Simulation summary

According to GGA-PBEsol, the band of the bend of SiH bonded to three Si (2 modes per cell) at the reacting site after the step SbH3(g) → SbH2* + H* (at the two atoms of one dimer (bare Si and bare Si)) on clean Si(001)-2×1 (2.4 nm² cell) (remark: not checked against measurements; the product may have lower forms) has an integrated IR absorption intensity per cell, polarised along the surface normal of 0.4 km/mol.
According to GGA-PBEsol, the band of the bend of OH bonded to two Al (one mode per cell) at the reacting site before the step O-HfCl3* + H2O → O-HfCl2(OH)* + HCl (earlier: HfCl4 binds at O-H and loses Cl as HCl) on hydroxylated α-Al2O3(0001) with a bridging OH density of 15.3 nm⁻² (computational cell 1.4 nm² in area) (remark: not checked against measurements) has an integrated IR absorption intensity per cell, polarised along the surface normal of 15 km/mol.
At the GGA-PBEsol level, the band of the N-C stretch of CH3 bonded to N (mixed with the C-C stretch of CH3 bonded to C; skeletal bend at Hf bonded to three N and O; the lower in wavenumber of 2 such; one mode per cell) at the reacting site after the step O-H* + Hf(NEtMe)4 → O-Hf(NEtMe)3* + HNEtMe on Ge(100)-(2×1) with coadsorbed OH and H (one pair per dimer, all OH along one edge of the dimer row) (computational cell 1.3 nm² in area) (remark: not checked against measurements; the product may have lower forms) shows an integrated IR absorption intensity per cell, polarised along the surface normal of 1.5 km/mol.
At the GGA-PBEsol level, the band of the bend of OH bonded to Si (mixed with the Si-O stretch of OH bonded to Si; motion of the slab's own bonds; the higher in wavenumber of 2 such; one mode per cell) at the reacting site after the step O-H* + O-SiMe2(NMe2)* → (O)2SiMe2* + HNMe2 (earlier: SiMe2(NMe2)2 binds at O-H and loses NMe2 as HNMe2) on amorphous SiO2 with a surface OH density of 4.1 nm⁻² (computational cell 1.5 nm² in area) (remark: not checked against measurements; one small patch, and a learned potential made the glass; the product may have lower forms) shows an integrated IR absorption intensity per cell, polarised along the surface normal of 22 km/mol.
At the GGA-PBEsol level, the band of the Si-N stretch of NH2 bonded to Si (mixed with the motion of the slab's own bonds; one mode per cell) at the reacting site before the step N-MoF5* + N2H4 → N-MoF4(NHNH2)* + HF (earlier: MoF6 binds at N-H and loses F as HF; one surface proton had also moved) on β-Si3N4(0001) with 6.0 NH2/nm² and 6.0 NH/nm² (computational cell 1.5 nm² in area) (remark: not checked against measurements; less sure, as it couples to atoms that were held; rough, from few k-points) shows an infrared band strength per cell, summed over the two in-plane axes of 18 km/mol.
At the r²SCAN+rVV10 level, the band of the Hf-O stretch of OH bonded to Hf (mixed with the motion of the slab's own bonds; one mode per cell) at the reacting site before the step O-H* + HfBr4 → O-HfBr3* + HBr on hydroxylated monoclinic HfO2(-111), with 2.3 terminal OH and 2.3 bridging OH per nm² (1.3 nm² cell) (remark: not checked against measurements; less sure, as it couples to atoms that were held) shows an integrated IR absorption intensity per cell, polarised along the surface normal of 3.2 km/mol.
According to r²SCAN+rVV10, the band of the N-H stretch of NH bonded to Al and N (one mode per cell) at the reacting site after the step N2H4(g) → N2H3* + H* (at two bonded surface atoms (bare Al and bare N)) on clean AlN(10-10) (1.2 nm² cell) (remark: not checked against measurements; the product may have lower forms) has an integrated IR absorption intensity per cell, polarised along the surface normal of 0.2 km/mol.
At the r²SCAN+rVV10 level, the band of the antisymmetric C-H stretch of CH2 bonded to C and S (mixed with the antisymmetric C-H stretch of CH3 bonded to C; one mode per cell) at the reacting site after the step EtSH → SEt* + H* (EtSH dissociates at a bond to H) on clean Cu(111) (computational cell 0.9 nm² in area) (remark: not checked against measurements; the product may have lower forms) shows an integrated IR absorption intensity per cell, polarised along the surface normal of 14 km/mol.